DFT results

Ni2Zn (P2/m) was studied in r²SCAN, where its resistivity–mean free path product along the worst axis equals 10.8 ×10⁻¹⁶ Ω m² and its degree of spin polarization of the current equals 35 %.

the Sr-Cu-Zn-Al compound Sr2CuZn6Al (No. 166) was studied in r²SCAN, where its resistivity–mean free path product along the worst axis equals 22.7 ×10⁻¹⁶ Ω m².